DFT results

With r2SCAN, we obtain for Zr2Ti3Nb [P-6m2] (remark: doubtful: the cell and its end members may not have kept one structure) an energy relative to the composition-weighted average of ZrTi2 and ZrNb2 in their P-6m2 forms of 14.44 meV per atom.